{"compound": "reaction 3 Al(N(CH3)2)3(g) + Ni(CH2CHCH2)Cp(g) → NiAl3(s) + 17/5 CpH(g) + 9 HCN(g) + 173/10 H2(g)", "method": "r2SCAN+rVV10//rev-vdW-DF2", "remark": "this method missed its lab check, putting depositions too far uphill", "ZPE-uncorrected reaction energy (electronic energies only) [eV]": 25.57, "free energy of reaction, ΔGr, at 200 °C and a partial pressure of 1 bar for each gas [eV]": 4.45, "free energy of reaction, ΔGr, at 300 °C and a partial pressure of 1 bar for each gas [eV]": 0.95, "free energy of reaction, ΔGr, at 400 °C and a partial pressure of 1 bar for each gas [eV]": -2.57}
{"compound": "reaction Pt(CH3)2(cod)(g) + 1/2 Si2H6(g) → PtSi(s) + 5 C2H2(g) + 11/2 H2(g)", "system": "cod: 1,5-cyclooctadiene", "method": "optB88-vdW//rev-vdW-DF2", "remark": "this method missed its lab check, putting depositions too far uphill", "ZPE-uncorrected reaction energy (electronic energies only) [eV]": 10.86, "free energy of reaction, ΔGr, at 200 °C and a partial pressure of 1 bar for each gas [eV]": 3.33, "free energy of reaction, ΔGr, at 300 °C and a partial pressure of 1 bar for each gas [eV]": 2.04, "free energy of reaction, ΔGr, at 400 °C and a partial pressure of 1 bar for each gas [eV]": 0.72}
{"compound": "reaction 1/2 [IrCl3]2(g) + 3/4 N2H4(g) → Ir(s) + 3/4 N2(g) + 3 HCl(g)", "method": "r2SCAN+rVV10//rev-vdW-DF2", "remark": "this method missed its lab check, putting depositions too far uphill", "ZPE-uncorrected reaction energy (electronic energies only) [eV]": -2.06, "free energy of reaction, ΔGr, at 200 °C and a partial pressure of 1 bar for each gas [eV]": -4.00, "free energy of reaction, ΔGr, at 300 °C and a partial pressure of 1 bar for each gas [eV]": -4.33, "free energy of reaction, ΔGr, at 400 °C and a partial pressure of 1 bar for each gas [eV]": -4.66}
{"compound": "reaction 3/2 [RhCl(PF3)2]2(g) + 11/2 SiH4(g) → Rh3Si4(s) + 6 PF3(g) + 3/2 SiCl2(g) + 11 H2(g)", "method": "RPBE//rev-vdW-DF2", "remark": "this method missed its lab check, putting depositions too far uphill", "ZPE-uncorrected reaction energy (electronic energies only) [eV]": -2.23, "free energy of reaction, ΔGr, at 200 °C and a partial pressure of 1 bar for each gas [eV]": -10.32, "free energy of reaction, ΔGr, at 300 °C and a partial pressure of 1 bar for each gas [eV]": -11.83, "free energy of reaction, ΔGr, at 400 °C and a partial pressure of 1 bar for each gas [eV]": -13.34}
{"compound": "reaction Co(CO)3(NO)(g) + 6 SiH2Cl2(g) → CoSi2(s) + 4 SiHCl3(g) + 3 CO(g) + 4 H2(g) + NO(g)", "method": "r2SCAN+rVV10//rev-vdW-DF2", "remark": "this method missed its lab check, putting depositions too far uphill", "ZPE-uncorrected reaction energy (electronic energies only) [eV]": 1.83, "free energy of reaction, ΔGr, at 200 °C and a partial pressure of 1 bar for each gas [eV]": -1.18, "free energy of reaction, ΔGr, at 300 °C and a partial pressure of 1 bar for each gas [eV]": -1.73, "free energy of reaction, ΔGr, at 400 °C and a partial pressure of 1 bar for each gas [eV]": -2.28}
{"compound": "reaction Ta(N(CH3)2)5(g) + 3/2 [Al(N(CH3)2)3]2(g) → Al3Ta(s) + 9/2 HN(CH3)2(g) + 19/2 CH3NCH2(g) + 5/2 H2(g)", "method": "RPBE//rev-vdW-DF2", "remark": "this method missed its lab check, putting depositions too far uphill", "ZPE-uncorrected reaction energy (electronic energies only) [eV]": 10.63, "free energy of reaction, ΔGr, at 200 °C and a partial pressure of 1 bar for each gas [eV]": -1.62, "free energy of reaction, ΔGr, at 300 °C and a partial pressure of 1 bar for each gas [eV]": -3.88, "free energy of reaction, ΔGr, at 400 °C and a partial pressure of 1 bar for each gas [eV]": -6.13}
{"compound": "the reaction RuCp2(g) + 25 O3(g) → Ru(s) + 10 CO2(g) + 25 O2(g) + 5 H2O(g)", "method": "optB88-vdW//rev-vdW-DF2", "remark": "this method missed its lab check, putting depositions too far uphill", "ZPE-uncorrected reaction energy (electronic energies only) [eV]": -86.98, "free energy of reaction, ΔGr, at 200 °C and a partial pressure of 1 bar for each gas [eV]": -96.23, "free energy of reaction, ΔGr, at 300 °C and a partial pressure of 1 bar for each gas [eV]": -98.27, "free energy of reaction, ΔGr, at 400 °C and a partial pressure of 1 bar for each gas [eV]": -100.25}
{"compound": "the reaction W(CH3)6(g) → W(s) + 6 CH3(g)", "method": "optB88-vdW//rev-vdW-DF2", "remark": "this method missed its lab check, putting depositions too far uphill", "ZPE-uncorrected reaction energy (electronic energies only) [eV]": 7.47, "free energy of reaction, ΔGr, at 200 °C and a partial pressure of 1 bar for each gas [eV]": 3.15, "free energy of reaction, ΔGr, at 300 °C and a partial pressure of 1 bar for each gas [eV]": 2.38, "free energy of reaction, ΔGr, at 400 °C and a partial pressure of 1 bar for each gas [eV]": 1.61}
{"compound": "reaction 2 Co(CO)4(g) + 1/2 Si2Cl6(g) + 3/2 H2(g) → Co2Si(s) + 8 CO(g) + 3 HCl(g)", "method": "RPBE//rev-vdW-DF2", "remark": "this method missed its lab check, putting depositions too far uphill", "ZPE-uncorrected reaction energy (electronic energies only) [eV]": 5.20, "free energy of reaction, ΔGr, at 200 °C and a partial pressure of 1 bar for each gas [eV]": 0.34, "free energy of reaction, ΔGr, at 300 °C and a partial pressure of 1 bar for each gas [eV]": -0.60, "free energy of reaction, ΔGr, at 400 °C and a partial pressure of 1 bar for each gas [eV]": -1.51}
{"compound": "reaction NiCl2(g) → Ni(s) + Cl2(g)", "method": "optB88-vdW//rev-vdW-DF2", "remark": "this method missed its lab check, putting depositions too far uphill", "ZPE-uncorrected reaction energy (electronic energies only) [eV]": 0.40, "free energy of reaction, ΔGr, at 200 °C and a partial pressure of 1 bar for each gas [eV]": 0.59, "free energy of reaction, ΔGr, at 300 °C and a partial pressure of 1 bar for each gas [eV]": 0.63, "free energy of reaction, ΔGr, at 400 °C and a partial pressure of 1 bar for each gas [eV]": 0.67}
{"compound": "reaction TiI4(g) + 2 Si2H6(g) → TiSi2(s) + 2 SiI2(g) + 6 H2(g), per TiI4 consumed", "method": "optB88-vdW//rev-vdW-DF2", "remark": "this method missed its lab check, putting depositions too far uphill", "ZPE-uncorrected reaction energy (electronic energies only) [eV]": 2.54, "free energy of reaction, ΔGr, at 200 °C and a partial pressure of 1 bar for each gas [eV]": -0.46, "free energy of reaction, ΔGr, at 300 °C and a partial pressure of 1 bar for each gas [eV]": -1.02, "free energy of reaction, ΔGr, at 400 °C and a partial pressure of 1 bar for each gas [eV]": -1.58}
{"compound": "reaction 10/3 Al3Ti(s) + TiF4(g) → 13/3 TiAl2(s) + 4/3 AlF3(s)", "method": "rev-vdW-DF2", "remark": "this method missed its lab check, putting depositions too far uphill", "ZPE-uncorrected reaction energy (electronic energies only) [eV]": -3.39, "free energy of reaction, ΔGr, at 200 °C and a partial pressure of 1 bar for each gas [eV]": -2.20, "free energy of reaction, ΔGr, at 300 °C and a partial pressure of 1 bar for each gas [eV]": -1.97, "free energy of reaction, ΔGr, at 400 °C and a partial pressure of 1 bar for each gas [eV]": -1.75}
{"compound": "reaction MoF5(gas) + 5/2 HCHO(gas) ⟶ Mo(solid) + 5/2 CO(gas) + 5 HF(gas)", "method": "RPBE//rev-vdW-DF2", "remark": "this method missed its lab check, putting depositions too far uphill", "ZPE-uncorrected reaction energy (electronic energies only) [eV]": 1.54, "free energy of reaction, ΔGr, at 200 °C and a partial pressure of 1 bar for each gas [eV]": -1.01, "free energy of reaction, ΔGr, at 300 °C and a partial pressure of 1 bar for each gas [eV]": -1.51, "free energy of reaction, ΔGr, at 400 °C and a partial pressure of 1 bar for each gas [eV]": -2.02}
{"compound": "reaction 5 Al(CH3CH(CH2)CH3)3(g) + 2 Ni(CH2CHCH2)2(g) → Ni2Al3(s) + 2 Al(CH3CH(CH2)CH3)2(CH2CHCH2)(g) + 11 CH3C(CH2)CH3(g) + 2 CH3CCH(g) + 13/2 H2(g)", "method": "optB88-vdW//rev-vdW-DF2", "remark": "this method missed its lab check, putting depositions too far uphill", "ZPE-uncorrected reaction energy (electronic energies only) [eV]": 6.32, "free energy of reaction, ΔGr, at 200 °C and a partial pressure of 1 bar for each gas [eV]": -5.70, "free energy of reaction, ΔGr, at 300 °C and a partial pressure of 1 bar for each gas [eV]": -7.83, "free energy of reaction, ΔGr, at 400 °C and a partial pressure of 1 bar for each gas [eV]": -9.97}
{"compound": "reaction Ru(dmbd)(CO)3(g) + 6 Al(CH3)3(g) → RuAl6(s) + dmbd(g) + 3 CO(g) + 18 CH3(g)", "system": "dmbd: 2,3-dimethylbutadiene", "method": "rev-vdW-DF2", "remark": "this method missed its lab check, putting depositions too far uphill", "ZPE-uncorrected reaction energy (electronic energies only) [eV]": 32.86, "free energy of reaction, ΔGr, at 200 °C and a partial pressure of 1 bar for each gas [eV]": 21.63, "free energy of reaction, ΔGr, at 300 °C and a partial pressure of 1 bar for each gas [eV]": 19.64, "free energy of reaction, ΔGr, at 400 °C and a partial pressure of 1 bar for each gas [eV]": 17.68}
{"compound": "reaction 51/13 Al3Ta(s) + Ta(N(CH3)2)5(g) → 22/13 Al4C3(s) + 5 AlN(s) + 64/13 TaC(s) + 15 H2(g)", "method": "rev-vdW-DF2", "remark": "this method missed its lab check, putting depositions too far uphill", "ZPE-uncorrected reaction energy (electronic energies only) [eV]": -13.67, "free energy of reaction, ΔGr, at 200 °C and a partial pressure of 1 bar for each gas [eV]": -24.37, "free energy of reaction, ΔGr, at 300 °C and a partial pressure of 1 bar for each gas [eV]": -25.89, "free energy of reaction, ΔGr, at 400 °C and a partial pressure of 1 bar for each gas [eV]": -27.45}